DFT results

amorphous gallium zinc oxide with an atomic Ga:Zn ratio of 1:1, O atom (bonded to 1 Ga and 2 Zn at 1.81 to 1.90 Å), defect-free, melt-quenched sample 7 / r²SCAN (remark: such values missed their lab check; a learned potential made the glass) / electric quadrupole coupling constant C_Q of the O-17 nucleus 4.43 MHz / EFG tensor asymmetry 0.72
amorphous mixed oxide of indium, gallium and zinc in the atomic proportions 1:2:1, O atom (bonded to 2 In and 1 Ga; 3.02 Å from the defect) at an O vacancy holding one H (charge -1; as H on metal; the missing O was bonded to 2 In, 1 Ga and 1 Zn; nearest metals Zn at 1.9 Å, In at 2.3 Å, In at 2.3 Å, Ga at 2.5 Å and In at 3.4 Å) / r²SCAN (remark: such values missed their lab check; a learned potential made the glass; it may ionize in a larger cell; metals trap two of the electrons, and in HSE06 such forms are almost never as stable as charge +1) / electric quadrupole coupling constant C_Q of the O-17 nucleus 3.32 MHz / EFG tensor asymmetry 0.62
amorphous-phase Ga2O3, O atom (bonded to 3 Ga; 2.72 Å from the defect) at an O vacancy with one H 2.3 Å away (charge -1; as H on metal; the missing O was bonded to 3 Ga; the metals nearest to the vacant site are Ga at 1.0 Å, Ga at 1.7 Å, Ga at 3.0 Å, Ga at 3.5 Å and Ga at 3.6 Å) / LAK on r2SCAN geometries (remark: such values missed their lab check; a learned potential made the glass; metals trap two of the electrons; includes a lasting rearrangement of the glass) / electric quadrupole coupling constant C_Q of the O-17 nucleus 5.49 MHz
amorphous In-Ga-Zn oxide (In:Ga:Zn = 1:4:1), O atom (bonded to 3 Ga; 2.81 Å from the defect) at an O vacancy (charge +2; the missing O was bonded to 2 Ga and 1 Zn; nearest metals Ga at 1.9 Å, Zn at 2.1 Å, Ga at 2.6 Å, Ga at 3.4 Å and Ga at 3.4 Å) / r²SCAN (remark: such values missed their lab check; a learned potential made the glass; includes a lasting rearrangement of the glass) / electric quadrupole coupling constant C_Q of the O-17 nucleus 5.89 MHz / EFG tensor asymmetry 0.66
amorphous In-Ga-Zn oxide (In:Ga:Zn = 1:1:4), O atom (bonded to 1 Ga and 2 Zn at 1.85 to 1.91 Å), defect-free, quenched sample 6 / HSE06 on r2SCAN geometries (remark: such values missed their lab check; a learned potential made the glass) / electric quadrupole coupling constant C_Q of the O-17 nucleus 4.98 MHz
amorphous In-Zn oxide (In:Zn = 2:1), O atom (of a hydroxyl; neighbours In at 2.19 Å (which has 6 O), In at 2.23 Å (5 O), In at 2.23 Å (5 O); H at 0.986 Å; 0.99 Å from the defect) at interstitial H (charge +1; as a hydroxyl; nearest metals Zn at 2.3 Å, In at 2.6 Å, In at 2.7 Å, In at 2.7 Å and In at 2.8 Å) / LAK on r2SCAN geometries (remark: such values missed their lab check; a learned potential made the glass; the structure isn't a minimum in HSE06) / electric quadrupole coupling constant C_Q of the O-17 nucleus -5.50 MHz / EFG tensor asymmetry 0.56
amorphous gallium zinc oxide with an atomic Ga:Zn ratio of 1:2, O atom (bonded to 1 Ga and 3 Zn; 3.07 Å from the defect) at an O vacancy holding one H (charge -1; as H on metal; the missing O was bonded to 4 Zn; nearest metals Zn at 1.7 Å, Zn at 2.0 Å, Zn at 2.3 Å, Zn at 2.7 Å and Zn at 3.3 Å) / HSE06 on r2SCAN geometries (remark: such values missed their lab check; a learned potential made the glass; it may ionize in a larger cell; metals trap two of the electrons, and in HSE06 such forms are almost never as stable as charge +1; includes a lasting rearrangement of the glass) / electric quadrupole coupling constant C_Q of the O-17 nucleus 1.84 MHz
amorphous mixed oxide of indium, gallium and zinc in the atomic proportions 2:1:1, O atom (bonded to 1 In and 2 Ga; 2.72 Å from the defect) at an O vacancy with one H 3.4 Å away (charge -1; as H on metal; the missing O was bonded to 3 In and 1 Zn; the metals nearest to the vacant site are Ga at 1.6 Å, In at 1.7 Å, In at 2.4 Å, Zn at 3.0 Å and In at 3.6 Å) / LAK on r2SCAN geometries (remark: such values missed their lab check; a learned potential made the glass; metals trap two of the electrons, and in HSE06 such forms are almost never as stable as charge +1) / electric quadrupole coupling constant C_Q of the O-17 nucleus 4.38 MHz